Ca2Mg3Zn (P63/mmc) was studied in r2SCAN, where its net magnetic moment μ equals 0.00 μB/atom.
NaPtSb (F-43m, no. 216) was studied in r2SCAN, where its net magnetic moment μ equals 0.00 μB/atom.
Within r2SCAN, ScMg6 (R-3m, no. 166) is found to have a net magnetic moment μ of 0.00 μB/atom.
Within r2SCAN, Mo3SiP5 (P31m, no. 157) is found to have a net magnetic moment μ of 0.00 μB/atom.
Within r2SCAN, K2PbGeI6 (Pc) is found to have a net magnetic moment μ of 0.00 μB/atom.
Hg3AsF6 (Immm, no. 71) was studied in rev-vdW-DF2, where its net magnetic moment μ equals 0.00 μB/atom.
CeNiGe (F-43m, no. 216) was studied in r2SCAN, where its net magnetic moment μ equals 0.00 μB/atom.
Cu2NbCl7 (P1) was studied in r2SCAN+D4, where its net magnetic moment μ equals 0.00 μB/atom.
lanthanum copper oxyselenide (P4/nmm, no. 129) was studied in HSE06+D3, where its net magnetic moment μ equals 0.00 μB/atom.
Within r2SCAN, VCoP2 (P63/mmc, no. 194) is found to have a net magnetic moment μ of 0.00 μB/atom.
Within r2SCAN+D4, BiCl3 (P63) is found to have a net magnetic moment μ of 0.00 μB/atom.
Pt2Ga3Al (Pn-3m, no. 224) was studied in r2SCAN+rVV10, where its net magnetic moment μ equals 0.00 μB/atom.